Simulation summary

Crystal  Space group  Theory  Remark  CdTe–ZnTe mixing energy (F-43m endmembers as reference) [meV per atom]
ordered Zn0.25Cd0.75Te  P-43m  Stillinger-Weber (force field)  -  7.734
ordered Zn0.75Cd0.25Te  P-43m  r2SCAN0  doubtful: it includes the strain energy of another functional's geometry  9.928